The reaction O-H* + AlHMe2 → O-AlMe2* + H2 (AlHMe2 = hydridodimethylaluminium) at a full inhibitor layer of (dimethylamino)trimethylsilane (bound by SiMe3(NMe2) + H* → SiC3H9* + C2H7N; 0.7 per nm²) on methylated amorphous SiO2 (a model of SiOCH), with 2.8 Si-CH3 and 1.4 OH per nm² (1.45 nm² cell, gas at 10 Pa) was studied in transition-state theory on r²SCAN+rVV10 (remark: not checked against measurements; one patch of a glass that a learned potential made; the slab may have a lower form; with estimated vibrations), where its log10 of net reaction events per site per second at 150 °C, disregarding competing reactions equals -5.1, its log10 of net reaction events per site per second at 250 °C, disregarding competing reactions equals -4.4 and its log10 of net reaction events per site per second at 350 °C, disregarding competing reactions equals -3.9.
The reaction [CH3S]* + Ru(tmm)(CO)3 → [CH3S]Ru(tmm)(CO)2* + CO (Ru(tmm)(CO)3 = tricarbonyl(trimethylenemethane)ruthenium) at a full inhibitor layer of methanethiol (bound by MeSH → CH3S* + ½ H2; 6.1 per nm²), less one molecule per cell, on bare Cu(111) slab (1.48 nm² supercell, gas pressure 10 Pa) was studied in transition-state theory on r²SCAN+rVV10 (remark: not checked against measurements; an unconfirmed saddle; the separated products may be too high; with estimated vibrations), where its log10 of net reaction events per site per second at 150 °C, disregarding competing reactions equals -11.1, its log10 of net reaction events per site per second at 250 °C, disregarding competing reactions equals -9.2 and its log10 of net reaction events per site per second at 350 °C, disregarding competing reactions equals -7.9.
The reaction Mo(MeCp)(CO)(NO)* + H2 → MoH(CO)(NO)* + MeCpH on amorphous MoO3 with 4.1 OH per nm² (a model of molybdenum's native oxide), carrying the product of Mo(MeCp)(CO)2(NO) → Mo(MeCp)(CO)(NO)* + CO (1.46 nm² cell, gas at 10 Pa) was studied in transition-state theory on HSE06-D3(BJ)//r²SCAN+rVV10 (remark: not checked against measurements; a higher saddle may lie on the way; a lower path may exist; a spin crossing wasn't calculated; its electronic state is in doubt; one patch of a glass that a learned potential made; the precursor's own reaction is doubtful), where its log10 of net reaction events per site per second at 150 °C, disregarding competing reactions equals -14.3, its log10 of net reaction events per site per second at 250 °C, disregarding competing reactions equals -10.9, its log10 of net reaction events per site per second at 350 °C, disregarding competing reactions equals -8.6 and its log10 of net reaction events per site per second at 450 °C, disregarding competing reactions equals -6.9.
The reaction O-H* + ZnEt2 → O-ZnEt* + C2H6 (ZnEt2 = diethylzinc) at a full inhibitor layer of aniline (bound by aniline + OH* → C6H6N* + H2O; 4.5 per nm²) on amorphous Al2O3 with 7.2 OH per nm² (1.11 nm² cell, gas at 10 Pa) was studied in transition-state theory on optB88-vdW//r²SCAN+rVV10 (remark: not checked against measurements; one patch of a glass that a learned potential made; the slab has a lower form; with estimated vibrations), where its log10 of net reaction events per site per second at 150 °C, disregarding competing reactions equals -18.9, its log10 of net reaction events per site per second at 250 °C, disregarding competing reactions equals -15.6 and its log10 of net reaction events per site per second at 350 °C, disregarding competing reactions equals -13.2.